Calculated properties

1. cubic Ni₄ZrSb in F4̄3m, (001) plane strained biaxially by +1.2%: r²SCAN magnetic moment 0.2 μB/atom
2. trigonal Ga₂Fe₂S₅ in P3̄m1: HSE (remark: not the ground state) magnetic moment 0.9 μB/atom